Calculated properties

[mBEEF] In2Al3P4Sb (space group #8) (remark: doubtful: it includes the strain energy of another functional's geometry): enthalpy of formation = -0.48 eV/atom